Substitutional titanium on the lutetium site in lutetium aluminum garnet (Lu3Al5O12) (1 in every 12 substituted) was studied in DD-RSH-CAM, where its calculated largest gap near EF equals 6.459 eV, its calculated energy gap between occupied and unoccupied states equals 6.459 eV, its M_tot per cell equals 1 Bohr magnetons and its maximum local spin moment equals 0.854 Bohr magnetons. As measured, undoped Lu3Al5O12 (garnet, Ia-3d) has an optical gap of 7.5 eV (Ce3+-activated phosphor host).